Computed values

rhombohedral Sr₃Pd₂ (R-3) | r²SCAN | G-modulus: 15.8 GPa | elastic modulus: 40.5 GPa | Poisson's ratio: 0.28 | ρ: 5.08 g/cm^3 | bulk modulus: 30.1 GPa | elastic anisotropy index Aᵁ: 0.12
orthorhombic CoPd₅Cu₆ (Immm) | r²SCAN | density of states at the Fermi level: 0.28 per eV per atom
YRh8P2 (C2/m) | r²SCAN (remark: metallic, and in good metals electrons carry most of the heat) | Pugh's ductility index (B/G): 2.49 | longitudinal wave speed cL: 5.81 km/s | transverse elastic wave velocity vt: 2.97 km/s | average sound speed v_avg: 3.33 km/s | θD: 404 K | minimal lattice thermal conductivity (k_min): 1.1 W/(m K)
monoclinic Mn₃In₂Br₈ (C2/m) | r²SCAN+U+rVV10 | magnetization M: 0.00 μB/atom